WMoSe$_{3}$Te (#156), at 1.5 GPa / PBE+D3(BJ) / mean atomic volume: 20.3 A^3/atom